DFT results

Formula; Space group; Functional; Formation energy [eV per atom]
Al4In2N3As3; P3m1; N12; -0.19